compound & system & functional & remark & d_min(Ge–Ge) [Å] & maximum bond distance r_max(Ge–Ge) [Å] & Ge(surface)-Cl(adsorbate) bond distance [Å] \\
\hline
clean Ge(100)-p(2×2) surface with asymmetric dimers & surface Ge atom (bonded to 3 Ge, and to Cl of the adsorbate; 0.5 Å below the adsorbate-free surface's top heavy atom) beside reacted BCl3 (split into BCl2 (on Ge) and Cl (on Ge)), coverage 0.78 per nm² & r2SCAN+rVV10 & other products may be lower & 2.46 & 2.52 & 2.20 \\